- polar orthorhombic (Pca21) HfO2 with Y on 6.25% of the cation sites and compensating vacancies on 1.56% of the O sites, (111) film at -3% biaxial strain, one quasi-random Hf30Y2O63 cell, single domain, axis 1 the long one and 3 along the polarization as counted from fluorite: PBEsol (remark: not checked against measurements) elastic constant C$_{44}$ 85 GPa, elastic constant C$_{55}$ 85 GPa, elastic constant C$_{66}$ 126 GPa
- Y,Ga-codoped polar orthorhombic (Pca2_1) ZrO$_{2}$ with Y on 6.25% and Ga on 6.25% of the cation sites and compensating vacancies on 3.12% of the O sites, stress-free, one quasi-random Zr28Y2Ga2O62 cell, single domain, axis 1 the long one and 3 along the polarization as counted from fluorite: r2SCAN+rVV10 (remark: not checked against measurements) elastic constant C$_{44}$ 63 GPa, elastic constant C$_{55}$ 58 GPa, elastic constant C$_{66}$ 93 GPa